Relaxed structures from a DFT study of these cases:
- a regular Si-Si bond with added H and F near the interface of SiO2 on Si(001) (model 3)
- a regular Si-Si bond near the interface of SiO2 on Si(001) (model 3)

They can include metastable forms and reference structures, such as a clean host or a free molecule. Learned potentials proposed many of the starting structures, and made any amorphous part.

A periodic cell (FH7O69Si133), relaxed in r2SCAN:
210
Lattice="10.8886 0 0 0 10.8886 0 0.5359 0.1607 30.0152" pbc="T T T"
O 2.819 8.214 0.136
O 8.326 2.727 0.234
Si 4.412 4.112 0.63
Si 1.663 7.123 0.587
Si 3.941 9.334 0.61
Si 1.298 1.311 0.699
Si 9.157 9.11 0.745
Si 7.263 1.577 0.761
Si 9.434 3.8 0.825
Si 7.463 7.4 0.759
Si 2.828 5.431 1.827
Si 2.851 0.066 1.948
Si 5.589 8.238 1.928
Si 8.334 5.546 1.961
Si 0.11 8.229 1.964
Si 5.697 2.79 2.051
Si 8.321 10.868 2.084
Si 0.059 2.65 2.155
Si 4.232 6.79 3.24
Si 4.244 1.413 3.317
Si 1.5 4.118 3.306
Si 1.479 9.602 3.325
Si 6.998 4.193 3.389
Si 9.729 6.817 3.368
Si 6.856 9.595 3.394
Si 9.648 1.302 3.498
Si 2.875 8.191 4.616
Si 2.875 2.775 4.674
Si 8.316 2.775 4.744
Si 0.182 5.468 4.726
Si 5.574 5.507 4.7
Si 8.299 8.204 4.676
Si 5.554 0.074 4.752
Si 0.173 10.893 4.785
Si 1.54 6.861 6.046
Si 4.197 9.553 6.049
Si 1.524 1.416 6.073
Si 6.939 1.432 6.092
Si 4.228 4.137 6.052
Si 9.699 4.115 6.088
Si 6.945 6.86 6.062
Si 9.661 9.549 6.074
Si 2.862 0.039 7.42
Si 8.326 0.057 7.423
Si 0.164 2.759 7.448
Si 5.588 2.798 7.426
Si 2.889 5.507 7.422
Si 8.317 5.489 7.412
Si 0.157 8.211 7.404
Si 5.585 8.224 7.422
Si 4.228 1.423 8.749
Si 9.681 6.868 8.748
Si 9.677 1.41 8.816
Si 1.527 4.139 8.774
Si 6.959 4.141 8.795
Si 4.243 6.861 8.811
Si 1.502 9.571 8.788
Si 6.961 9.589 8.769
Si 5.607 0.094 10.085
Si 2.905 2.791 10.128
Si 11.051 5.529 10.084
Si 8.307 8.199 10.121
Si 8.311 2.789 10.173
Si 5.617 5.5 10.17
Si 2.874 8.233 10.167
Si 11.039 10.92 10.163
Si 1.552 1.422 11.464
Si 6.897 1.433 11.518
Si 4.26 4.136 11.532
Si 9.677 4.239 11.454
Si 1.512 6.823 11.505
Si 6.971 6.857 11.545
Si 9.65 9.542 11.492
Si 4.296 9.63 11.455
Si 11.107 2.905 12.696
Si 2.989 0.115 12.822
Si 10.987 8.134 12.843
Si 5.612 8.27 12.848
Si 8.233 10.895 12.802
Si 2.926 5.511 12.889
Si 8.33 5.512 12.946
Si 5.589 2.811 12.965
Si 9.599 1.597 13.838
Si 1.629 9.5 13.959
Si 1.566 4.112 14.208
Si 4.267 6.948 14.239
Si 6.954 9.527 14.309
Si 4.249 1.443 14.37
Si 6.961 4.175 14.363
Si 9.659 6.846 14.384
Si 11.034 0.115 14.819
F 9.82 9.965 15.133
Si 8.367 2.651 15.534
Si 11.066 5.383 15.592
Si 2.769 8.224 15.565
Si 2.993 2.956 15.737
Si 5.684 5.722 15.681
Si 5.587 10.881 15.671
Si 8.239 8.148 15.815
O 0.746 0.677 16.197
Si 10.081 3.618 16.78
Si 7.259 1.081 16.946
Si 4.086 4.644 16.903
Si 1.649 6.617 16.93
Si 4.031 9.619 16.927
O 2.255 2.42 17.144
Si 0.713 1.909 17.246
Si 6.872 6.993 17.318
H 10.65 9.884 17.312
Si 9.243 9.513 17.425
O 2.885 5.65 17.461
O 8.318 10.873 17.568
H 3.161 10.569 17.678
H 9.648 3.965 18.142
O 6.617 1.957 18.166
O 4.885 4.002 18.176
O 0.804 7.287 18.173
Si 5.357 8.438 18.427
O 11.204 1.24 18.653
O 9.333 8.619 18.811
Si 6.166 3.328 18.893
O 7.447 4.32 18.975
O 9.561 6.069 19.137
Si 7.931 5.86 19.195
Si 10.42 7.45 19.179
O 5.969 9.696 19.313
O 4.669 7.43 19.54
Si 10.869 1.079 20.212
O 5.701 3.008 20.388
O 9.267 0.954 20.501
O 11.014 7.882 20.625
O 7.617 6.264 20.748
O 0.646 10.564 20.717
O 4.645 0.651 20.84
Si 5.616 10.254 20.801
O 0.552 2.392 20.93
O 3.154 2.765 21.116
Si 4.466 7.542 21.15
Si 4.646 2.204 21.296
O 1.511 4.794 21.497
O 2.942 7.115 21.479
Si 10.918 9.266 21.478
O 7.005 10.69 21.48
O 4.832 9.065 21.585
Si 1.708 3.179 21.722
Si 8.566 10.974 21.688
O 9.353 9.563 21.793
O 5.418 6.554 21.994
Si 6.926 6.026 22.195
Si 2.268 5.937 22.359
O 6.945 4.46 22.628
O 5.191 2.417 22.81
O 0.827 9.066 22.865
O 8.742 0.907 23.061
O 3.449 5.142 23.131
O 1.522 2.725 23.256
O 7.603 6.889 23.391
O 1.323 6.571 23.501
Si 6.186 3.415 23.616
H 1.994 3.19 23.955
Si 0.629 7.938 24.007
O 9.961 7.633 24.186
Si 8.11 1.163 24.516
O 7.213 2.508 24.468
O 5.334 4.294 24.678
Si 3.927 5.073 24.663
Si 8.53 7.143 24.693
O 7.213 10.755 24.937
O 4.077 6.546 25.3
O 2.755 4.194 25.363
O 1.236 8.45 25.399
O 9.347 1.409 25.529
O 8.683 5.745 25.512
O 7.953 8.306 25.676
O 5.442 8.813 25.729
H 2.748 10.464 25.718
Si 6.899 9.513 25.934
O 0.766 2.689 26.211
Si 4.551 7.631 26.409
Si 2.105 9.352 26.425
Si 10.161 2.214 26.662
Si 2.052 3.55 26.663
O 9.341 3.574 27.006
Si 8.971 5.156 26.992
O 3.247 8.354 27.043
O 3.143 2.587 27.36
O 5.315 4.136 27.425
O 6.958 10.145 27.433
O 5.412 6.812 27.521
O 1.677 4.772 27.642
O 10.21 6.006 27.638
O 1.135 9.962 27.571
O 5.415 1.433 27.72
O 10.354 1.169 27.891
O 7.625 5.356 27.86
Si 4.601 2.797 28.018
Si 6.037 5.433 28.104
Si 6.18 0.216 28.482
Si 0.587 5.542 28.548
Si 11.045 10.757 28.582
O 9.94 9.726 29.179
O 1.362 6.761 29.276
H 7.717 7.325 29.34
O 5.106 10.192 29.281
O 7.232 0.917 29.482
O 4.453 3.087 29.607
O 10.898 4.48 29.608
H 2.342 2.406 29.706
O 5.766 5.36 29.707
O 0.966 0.343 29.896

A periodic cell (FH7O69Si133), relaxed in r2SCAN:
210
Lattice="10.8886 0 0 0 10.8886 0 0.5359 0.1607 30.0152" pbc="T T T"
O 2.818 8.216 0.136
O 8.328 2.729 0.244
Si 4.426 4.122 0.645
Si 1.66 7.128 0.591
Si 3.939 9.339 0.606
Si 1.295 1.333 0.714
Si 9.156 9.126 0.739
Si 7.263 1.587 0.781
Si 9.438 3.805 0.825
Si 7.468 7.406 0.757
Si 2.829 5.434 1.828
Si 2.843 0.064 1.948
Si 5.589 8.238 1.925
Si 8.335 5.549 1.961
Si 0.107 8.235 1.964
Si 5.699 2.794 2.069
Si 8.321 10.869 2.094
Si 0.056 2.66 2.171
Si 4.236 6.786 3.24
Si 4.243 1.404 3.319
Si 1.506 4.118 3.313
Si 1.479 9.596 3.331
Si 7.007 4.192 3.398
Si 9.732 6.816 3.369
Si 6.857 9.588 3.397
Si 9.652 1.296 3.508
Si 2.874 8.178 4.617
Si 2.875 2.763 4.676
Si 0.183 5.461 4.728
Si 5.574 5.497 4.705
Si 8.297 8.193 4.68
Si 5.551 0.063 4.754
Si 8.316 2.764 4.751
Si 0.172 10.877 4.798
Si 4.196 9.536 6.048
Si 1.528 1.401 6.077
Si 6.939 1.416 6.095
Si 4.231 4.117 6.055
Si 9.704 4.1 6.089
Si 1.543 6.843 6.05
Si 6.946 6.845 6.067
Si 9.659 9.526 6.087
Si 5.585 2.773 7.433
Si 2.888 5.48 7.424
Si 8.316 5.466 7.412
Si 0.154 8.176 7.415
Si 5.58 8.205 7.423
Si 2.861 10.905 7.422
Si 8.319 10.925 7.429
Si 0.165 2.74 7.45
Si 4.23 1.389 8.757
Si 9.682 1.384 8.816
Si 1.529 4.111 8.783
Si 6.964 4.115 8.794
Si 4.242 6.834 8.807
Si 9.683 6.821 8.764
Si 1.498 9.545 8.785
Si 6.951 9.565 8.774
Si 5.595 0.056 10.108
Si 2.896 2.746 10.13
Si 11.046 5.471 10.115
Si 8.308 8.173 10.11
Si 8.316 2.758 10.17
Si 5.622 5.477 10.162
Si 2.862 8.198 10.157
Si 11.038 10.888 10.165
Si 1.553 1.369 11.479
Si 6.918 1.397 11.513
Si 4.262 4.1 11.501
Si 9.691 4.154 11.497
Si 1.497 6.805 11.506
Si 6.985 6.835 11.532
Si 9.645 9.508 11.491
Si 4.265 9.582 11.465
Si 11.085 2.773 12.765
Si 2.916 5.469 12.843
Si 5.612 8.234 12.832
Si 8.246 10.857 12.814
Si 5.604 2.782 12.923
Si 8.358 5.499 12.929
Si 10.975 8.123 12.861
Si 2.948 10.931 12.853
Si 9.635 1.422 13.981
Si 1.554 9.484 14.055
Si 1.566 4.075 14.164
Si 4.267 6.885 14.181
Si 4.28 1.389 14.301
Si 6.983 4.159 14.293
Si 6.925 9.529 14.295
Si 9.665 6.83 14.406
Si 10.843 10.721 15.142
H 9.827 9.665 15.401
Si 8.368 2.677 15.497
Si 2.784 8.135 15.513
Si 2.994 2.853 15.619
Si 11.099 5.348 15.584
Si 5.686 5.658 15.595
Si 5.596 10.891 15.692
Si 8.155 8.138 15.777
O 0.405 0.382 16.601
Si 10.097 3.593 16.762
Si 4.175 4.47 16.792
Si 3.943 9.627 16.84
Si 7.306 1.147 16.93
O 2.207 2.185 16.913
Si 1.79 6.471 16.902
Si 0.667 1.826 17.275
Si 6.715 7.012 17.256
O 8.486 0.096 17.425
O 3.005 5.476 17.365
H 3.014 10.578 17.506
Si 8.853 9.407 17.582
O 4.996 3.876 18.067
H 9.68 4.009 18.114
O 10.337 8.94 18.066
O 6.805 1.965 18.249
O 1.144 6.987 18.305
Si 5.207 8.503 18.39
O 0.48 1.56 18.838
Si 6.283 3.357 18.889
O 7.505 4.433 18.94
O 9.498 6.461 18.852
Si 10.682 7.59 18.94
F 8.056 8.982 18.927
Si 7.929 6.015 19.105
O 5.682 9.849 19.228
O 4.61 7.484 19.537
Si 10.901 1.215 20.32
O 5.75 3.078 20.374
O 9.284 1.046 20.487
O 10.999 8.036 20.46
O 7.72 6.335 20.701
O 0.665 10.673 20.746
Si 5.54 10.344 20.765
O 4.607 0.757 20.917
O 3.168 2.9 21.076
O 0.516 2.453 21.199
Si 4.474 7.602 21.154
Si 4.656 2.328 21.292
O 6.998 10.734 21.323
Si 10.911 9.343 21.413
O 2.965 7.167 21.535
Si 8.541 0.135 21.619
O 1.509 4.852 21.628
O 4.835 9.127 21.584
O 9.339 9.617 21.712
Si 1.764 3.243 21.827
O 5.486 6.618 21.931
Si 7.001 6.105 22.141
Si 2.305 6 22.44
O 7.013 4.544 22.601
O 5.191 2.573 22.805
O 0.807 9.074 22.792
O 8.679 0.909 23.023
O 3.511 5.216 23.181
O 7.67 6.969 23.344
O 1.764 2.737 23.355
Si 6.238 3.522 23.601
O 1.378 6.648 23.587
H 2.273 3.209 24.021
Si 0.656 8.028 24.01
O 9.998 7.709 24.244
O 7.241 2.573 24.436
Si 8.106 1.208 24.491
O 5.432 4.413 24.693
Si 3.995 5.136 24.709
Si 8.55 7.207 24.682
O 7.196 10.824 24.958
O 4.095 6.607 25.345
O 1.289 8.636 25.347
O 2.853 4.217 25.41
O 9.374 1.451 25.469
O 8.681 5.803 25.498
O 7.942 8.361 25.656
O 5.437 8.874 25.776
H 2.834 10.584 25.835
Si 6.9 9.569 25.945
O 0.782 2.731 26.201
Si 4.554 7.689 26.459
Si 2.14 9.45 26.453
Si 10.17 2.25 26.623
Si 2.071 3.579 26.672
O 9.338 3.607 26.961
Si 8.963 5.188 26.969
O 3.236 8.402 27.074
O 3.13 2.6 27.4
O 5.288 4.169 27.438
O 6.982 10.183 27.451
O 1.675 4.807 27.633
O 10.2 6.026 27.641
O 5.407 6.855 27.569
O 1.134 10.011 27.591
O 5.419 1.458 27.727
O 7.614 5.373 27.836
O 10.335 1.202 27.856
Si 4.599 2.817 28.033
Si 6.032 5.458 28.115
Si 6.179 0.238 28.493
Si 0.577 5.555 28.547
Si 11.025 10.806 28.579
O 9.929 9.764 29.179
O 1.347 6.77 29.287
H 7.726 7.324 29.338
O 5.101 10.203 29.277
O 7.218 0.933 29.507
O 4.472 3.093 29.626
O 10.894 4.479 29.598
H 2.363 2.435 29.741
O 5.787 5.365 29.722
O 0.929 0.406 29.897

A periodic cell (FH7O69Si133), relaxed in r2SCAN:
210
Lattice="10.8886 0 0 0 10.8886 0 0.5359 0.1607 30.0152" pbc="T T T"
O 2.823 8.223 0.142
O 8.312 2.738 0.242
Si 4.389 4.09 0.613
Si 1.68 7.125 0.601
Si 3.945 9.342 0.614
Si 1.28 1.285 0.671
Si 9.151 9.087 0.738
Si 7.256 1.579 0.761
Si 7.445 7.395 0.764
Si 9.416 3.797 0.869
Si 2.826 5.424 1.825
Si 2.833 0.066 1.944
Si 5.577 8.238 1.933
Si 5.661 2.767 2.039
Si 8.3 5.543 1.976
Si 0.098 8.216 1.963
Si 8.314 10.86 2.066
Si 0.048 2.62 2.155
Si 4.212 6.791 3.238
Si 4.215 1.409 3.319
Si 1.48 4.113 3.293
Si 1.45 9.603 3.32
Si 6.951 4.187 3.379
Si 9.705 6.817 3.368
Si 6.841 9.604 3.385
Si 9.625 1.287 3.499
Si 2.845 8.19 4.606
Si 5.53 0.075 4.745
Si 2.848 2.779 4.668
Si 8.281 2.772 4.726
Si 0.158 5.463 4.714
Si 5.541 5.506 4.699
Si 8.275 8.211 4.667
Si 0.141 10.879 4.794
Si 1.507 6.861 6.037
Si 6.912 6.873 6.041
Si 4.163 9.558 6.032
Si 1.488 1.423 6.058
Si 6.903 1.441 6.085
Si 4.191 4.144 6.053
Si 9.662 4.118 6.066
Si 9.62 9.542 6.087
Si 2.826 0.048 7.398
Si 8.28 0.066 7.422
Si 5.551 2.807 7.425
Si 11.013 2.768 7.429
Si 2.85 5.514 7.42
Si 8.277 5.5 7.379
Si 5.548 8.233 7.401
Si 11.007 8.195 7.408
Si 4.176 1.433 8.737
Si 9.635 6.842 8.747
Si 9.635 1.43 8.799
Si 1.482 4.142 8.766
Si 6.922 4.176 8.772
Si 4.206 6.883 8.791
Si 1.457 9.59 8.761
Si 6.896 9.606 8.762
Si 5.532 0.109 10.091
Si 11.006 0.062 10.14
Si 2.852 2.794 10.122
Si 8.273 2.824 10.142
Si 10.99 5.488 10.1
Si 8.265 8.215 10.078
Si 2.826 8.258 10.13
Si 5.576 5.529 10.151
Si 1.457 6.845 11.436
Si 9.601 9.574 11.435
Si 1.501 1.434 11.484
Si 6.839 1.499 11.457
Si 4.208 4.159 11.495
Si 9.653 4.173 11.518
Si 6.938 6.9 11.511
Si 4.186 9.666 11.469
Si 8.17 10.947 12.699
Si 11.054 2.803 12.835
Si 2.836 5.526 12.811
Si 10.942 8.168 12.764
Si 5.549 8.315 12.793
Si 2.878 0.143 12.896
Si 5.536 2.842 12.931
Si 8.303 5.544 12.899
Si 9.504 1.433 13.986
Si 1.485 9.486 14.025
Si 4.199 6.945 14.107
Si 1.539 4.156 14.227
Si 6.856 9.703 14.18
Si 6.912 4.236 14.281
Si 9.658 6.91 14.292
Si 4.186 1.522 14.385
Si 10.994 10.958 15.116
Si 8.341 2.781 15.495
Si 5.696 5.851 15.516
Si 2.811 8.25 15.483
Si 8.15 8.289 15.495
Si 11.058 5.487 15.587
Si 5.56 0.126 15.69
Si 3.037 3.097 15.783
O 1.022 1.051 16.007
H 10.436 10.138 16.374
Si 10.045 3.748 16.784
Si 7.243 1.307 16.942
Si 4.224 4.768 16.88
Si 1.755 6.667 16.867
Si 4.053 9.631 16.878
Si 7.029 6.999 17.026
Si 9.069 9.64 17.098
Si 0.778 2.103 17.235
O 2.292 2.699 17.25
O 2.983 5.727 17.419
O 8.333 0.147 17.465
H 3.127 10.525 17.64
H 9.524 4.115 18.113
O 0.994 7.351 18.142
O 6.848 2.26 18.215
O 5.039 4.198 18.18
Si 5.512 8.419 18.225
O 9.74 8.916 18.38
O 11.215 1.2 18.507
Si 6.304 3.595 18.978
Si 10.608 7.691 19.059
O 6.088 9.746 19.075
O 7.462 4.728 19.207
O 9.705 6.353 19.261
O 4.825 7.451 19.382
F 7.501 7.413 19.841
Si 8.242 5.992 19.859
Si 10.983 1.274 20.11
O 5.8 3.121 20.425
O 9.404 1.228 20.501
O 11.152 8.232 20.478
O 4.751 0.67 20.631
O 0.732 2.669 20.573
Si 5.782 10.304 20.57
O 0.785 10.852 20.793
Si 4.793 7.541 21
O 3.279 2.777 21.111
Si 4.761 2.181 21.23
O 7.141 10.882 21.195
O 1.779 4.958 21.331
O 5.184 9.062 21.431
Si 1.828 3.338 21.548
O 8.326 5.723 21.452
O 3.274 7.209 21.462
Si 11.023 9.517 21.454
Si 8.644 0.304 21.606
O 5.788 6.481 21.723
O 9.447 9.792 21.711
Si 2.49 6.063 22.274
Si 7.085 5.884 22.488
O 5.28 2.215 22.768
O 0.83 9.189 22.868
O 8.654 1.053 23.033
O 1.409 2.889 23.04
O 6.796 4.408 23.054
O 3.587 5.228 23.131
O 1.442 6.699 23.324
O 7.5 6.897 23.682
Si 6.038 3.203 23.803
H 1.717 3.37 23.816
Si 0.668 7.978 23.932
O 10.007 7.593 24.133
Si 8.104 1.104 24.545
O 7.063 2.33 24.69
Si 3.848 5.006 24.697
O 4.984 3.877 24.824
Si 8.63 7.126 24.817
O 7.361 10.591 24.903
O 2.48 4.372 25.303
O 4.232 6.418 25.369
O 1.278 8.427 25.35
O 9.367 1.39 25.513
O 8.831 5.695 25.561
O 5.574 8.708 25.744
H 2.781 10.439 25.723
O 8.132 8.264 25.872
Si 7.01 9.437 25.987
O 0.768 2.642 26.216
Si 4.641 7.569 26.435
Si 2.147 9.304 26.401
Si 2.022 3.565 26.629
Si 10.171 2.162 26.675
O 3.305 8.305 26.988
O 9.371 3.521 27.076
Si 9.044 5.113 27.051
O 3.234 2.655 27.171
O 5.44 4.139 27.441
O 6.978 10.165 27.44
O 5.47 6.813 27.612
O 1.171 9.884 27.564
O 5.41 1.433 27.719
O 1.702 4.676 27.745
O 10.278 5.972 27.683
O 10.371 1.088 27.875
O 7.704 5.371 27.908
Si 4.633 2.828 27.959
Si 6.117 5.43 28.159
Si 6.181 0.224 28.48
Si 0.634 5.513 28.609
Si 11.069 10.681 28.568
O 9.955 9.661 29.164
O 1.415 6.755 29.277
H 7.694 7.338 29.344
O 5.113 10.195 29.283
O 7.233 0.931 29.474
O 4.385 3.13 29.539
H 2.303 2.362 29.648
O 10.916 4.505 29.698
O 5.825 5.325 29.755
O 0.976 0.279 29.887

A periodic cell (FH7O69Si133, charge +1, net moment 1 μB), relaxed in r2SCAN:
210
Lattice="10.8886 0 0 0 10.8886 0 0.5359 0.1607 30.0152" pbc="T T T"
O 2.823 8.217 0.147
O 8.316 2.732 0.246
Si 4.385 4.091 0.621
Si 1.677 7.121 0.603
Si 3.943 9.337 0.616
Si 1.28 1.28 0.676
Si 9.147 9.084 0.739
Si 7.257 1.577 0.764
Si 7.445 7.388 0.764
Si 9.422 3.793 0.863
Si 2.824 5.422 1.831
Si 2.834 0.06 1.947
Si 5.578 8.231 1.934
Si 5.663 2.765 2.041
Si 8.305 5.537 1.972
Si 0.096 8.213 1.963
Si 8.313 10.855 2.069
Si 0.053 2.62 2.158
Si 4.215 6.785 3.24
Si 4.219 1.402 3.319
Si 1.483 4.108 3.298
Si 1.452 9.596 3.32
Si 6.957 4.182 3.377
Si 9.707 6.81 3.367
Si 6.843 9.596 3.386
Si 9.629 1.281 3.497
Si 2.847 8.182 4.605
Si 5.531 0.067 4.745
Si 2.852 2.77 4.668
Si 8.285 2.764 4.723
Si 0.159 5.456 4.715
Si 5.545 5.498 4.698
Si 8.277 8.201 4.666
Si 0.144 10.872 4.793
Si 1.511 6.852 6.035
Si 6.917 6.861 6.041
Si 4.165 9.548 6.03
Si 1.492 1.413 6.057
Si 6.908 1.431 6.082
Si 4.197 4.133 6.05
Si 9.666 4.107 6.065
Si 9.624 9.531 6.085
Si 8.284 0.055 7.417
Si 5.556 2.794 7.422
Si 11.017 2.756 7.426
Si 2.854 5.503 7.415
Si 8.281 5.486 7.38
Si 5.551 8.222 7.396
Si 11.012 8.185 7.405
Si 2.829 10.925 7.396
Si 4.182 1.419 8.733
Si 9.642 6.828 8.743
Si 9.641 1.415 8.794
Si 1.489 4.128 8.76
Si 6.928 4.158 8.772
Si 4.21 6.869 8.786
Si 1.462 9.575 8.76
Si 6.901 9.593 8.755
Si 5.536 0.091 10.085
Si 2.858 2.78 10.116
Si 8.278 2.804 10.141
Si 5.58 5.514 10.145
Si 10.998 5.472 10.094
Si 2.832 8.242 10.128
Si 8.27 8.201 10.07
Si 11.011 10.935 10.136
Si 1.464 6.828 11.434
Si 9.605 9.556 11.43
Si 1.507 1.418 11.477
Si 6.843 1.474 11.456
Si 4.214 4.144 11.489
Si 9.663 4.154 11.509
Si 6.945 6.884 11.498
Si 4.193 9.649 11.466
Si 8.178 10.925 12.702
Si 11.062 2.786 12.827
Si 2.835 5.5 12.81
Si 10.95 8.154 12.757
Si 5.56 8.293 12.787
Si 2.884 0.128 12.889
Si 5.536 2.819 12.92
Si 8.311 5.529 12.881
Si 9.514 1.415 13.978
Si 1.493 9.467 14.02
Si 4.191 6.938 14.093
Si 1.544 4.128 14.229
Si 6.852 9.682 14.184
Si 6.945 4.193 14.253
Si 9.687 6.865 14.278
Si 4.191 1.504 14.377
Si 11.016 10.956 15.102
Si 8.362 2.756 15.494
Si 5.65 5.75 15.471
Si 2.808 8.232 15.486
Si 8.243 8.314 15.478
Si 11.075 5.46 15.595
Si 5.569 0.121 15.689
Si 3.03 3.059 15.785
O 1.029 1.046 16.008
H 10.47 10.151 16.404
Si 10.058 3.725 16.793
Si 6.758 7.227 16.837
Si 7.25 1.299 16.942
Si 4.197 4.723 16.896
Si 1.756 6.654 16.877
Si 3.994 9.686 16.855
Si 9.124 9.663 17.115
Si 0.784 2.081 17.252
O 2.299 2.674 17.264
O 2.987 5.716 17.427
O 8.333 0.136 17.473
H 3.06 10.593 17.584
H 9.529 4.096 18.117
O 6.853 2.26 18.204
O 5.024 4.176 18.191
O 1.006 7.348 18.151
Si 5.38 8.517 18.29
O 9.758 8.918 18.396
O 11.212 1.171 18.511
Si 6.316 3.599 18.964
O 7.459 4.773 19.087
Si 10.621 7.687 19.07
O 6.049 9.793 19.101
O 9.686 6.359 19.208
O 4.758 7.505 19.416
F 7.449 7.368 19.653
Si 8.236 5.989 19.827
Si 11.007 1.262 20.124
O 5.87 3.152 20.435
O 9.431 1.236 20.526
O 11.146 8.207 20.498
O 4.765 0.725 20.65
O 0.784 2.655 20.552
Si 5.777 10.351 20.613
O 0.8 10.828 20.791
Si 4.758 7.584 21.046
O 3.328 2.863 21.073
Si 4.794 2.241 21.239
O 7.159 10.895 21.201
O 1.764 4.976 21.35
O 8.295 5.763 21.411
Si 1.859 3.353 21.538
O 3.249 7.239 21.507
O 5.162 9.106 21.457
Si 11.03 9.504 21.47
Si 8.663 0.31 21.628
O 5.788 6.529 21.713
O 9.454 9.789 21.71
Si 2.476 6.071 22.309
Si 7.077 5.921 22.486
O 5.291 2.264 22.777
O 0.839 9.181 22.879
O 1.465 2.858 23.019
O 6.808 4.441 23.04
O 8.671 1.05 23.052
O 3.594 5.239 23.138
O 1.432 6.693 23.364
O 7.513 6.93 23.667
Si 6.06 3.242 23.815
H 1.758 3.328 23.808
Si 0.669 7.985 23.964
O 10.005 7.608 24.149
Si 8.105 1.112 24.562
O 7.089 2.362 24.685
Si 3.849 5.018 24.711
O 5.016 3.921 24.836
Si 8.625 7.145 24.829
O 7.333 10.611 24.905
O 2.49 4.346 25.291
O 4.199 6.436 25.383
O 1.278 8.445 25.373
O 9.363 1.379 25.537
O 8.81 5.71 25.566
O 5.563 8.713 25.745
H 2.781 10.457 25.739
O 8.122 8.286 25.871
Si 6.994 9.452 25.99
O 0.761 2.641 26.216
Si 2.147 9.325 26.423
Si 4.629 7.581 26.45
Si 2.016 3.563 26.627
Si 10.167 2.167 26.691
O 3.303 8.326 27.011
O 9.364 3.529 27.072
Si 9.032 5.12 27.056
O 3.222 2.654 27.186
O 6.968 10.173 27.443
O 5.42 4.145 27.453
O 5.463 6.818 27.618
O 1.169 9.905 27.581
O 5.402 1.439 27.73
O 1.694 4.694 27.722
O 10.264 5.979 27.689
O 10.37 1.106 27.9
O 7.691 5.37 27.912
Si 4.62 2.83 27.973
Si 6.105 5.434 28.167
Si 6.173 0.229 28.488
Si 0.628 5.515 28.604
Si 11.06 10.691 28.585
O 9.945 9.663 29.167
O 1.411 6.751 29.281
H 7.694 7.331 29.344
O 5.108 10.195 29.289
O 7.23 0.93 29.481
H 2.299 2.345 29.641
O 4.375 3.13 29.554
O 10.921 4.493 29.688
O 5.818 5.33 29.764
O 0.957 0.274 29.916
